Computed values

Formula; Space group; Case; Theory; Result
GaAs; -; Ga-on-As antisite defect, energetically preferred configuration in each charge state; r²SCAN; "lowest eigenvalue of the elastic dipole tensor in charge state -1, with the Fermi level at the VBM (positive for lattice expansion) -2.0 eV; median eigenvalue of P_ij for q = -1 and E_F = E_v (positive = lattice expansion) 4.0 eV; largest principal value of the elastic dipole tensor in charge state -1 with the Fermi level at the VBM (positive for lattice expansion) 4.0 eV"
diamond cubic Si; Fd-3m; Ga on Si's site next to interstitial Cr, in its lowest form at each charge; HSE06; "lowest eigenvalue of the elastic dipole tensor in charge state +1, with the Fermi level at the VBM (positive for lattice expansion) 4.4 eV; median eigenvalue of P_ij for q = +1 and E_F = E_v (positive = lattice expansion) 6.8 eV; largest principal value of the elastic dipole tensor in charge state +1 with the Fermi level at the VBM (positive for lattice expansion) 9.7 eV"